* Nb<sub>3</sub>MoRu<sub>2</sub> (Cmmm): r2SCAN-L density of states within about 0.2 eV of the Fermi level 0.754 states/eV per atom
* ordered Cd<sub>0.25</sub>Hg<sub>0.75</sub>Te (Pmn2<sub>1</sub>): SCAN0 calculated band gap 0.85 eV
* Ta<sub>2</sub>Mo<sub>4</sub>BC<sub>3</sub> (Amm2): PET-MAD-S 1.6 (machine-learned potential) elastic Debye temperature 450.6 K
* CoN2O2I (Pnma), S substituting for N (site 1 of 2), 1 in 16: r2SCAN+D3(BJ) lattice constant a 10.44 Å, lattice constant b 3.842 Å, lattice constant c 12.48 Å, mean distance from the doped site to its nearest neighbour 1.475 Å, change in volume per atom 1.081 %
* VO2 (I4/m), (101) surface, 8.1 Å film: PBEsol density of states within about 0.2 eV of the Fermi level 0.413 states/eV per atom, spin polarisation near the Fermi level 81.70 %, largest spin moment on one atom 1.125 μB
* Ni5GeSi (P4/mmm): r2SCAN lattice constant a 3.618 Å, lattice constant c 6.136 Å
* MgPd5Zn2 (I4/mmm), (100) surface, 6.1 Å film: BEEF-vdW (remark: doubtful) density of states within about 0.2 eV of the Fermi level 0.324 states/eV per atom
* Ge<sub>4</sub>SiC (I-4m2): LDA density of states within about 0.4 eV of the Fermi level 0.074 states/eV per atom